First-principles data

crystal & space group & system & functional & remark & mean Fermi speed [10⁵ m/s] \\
\hline
PtTe2 & P-3m1 & on the lattice of VTe2 & PBE+D3(BJ) & doubtful & 6.107 \\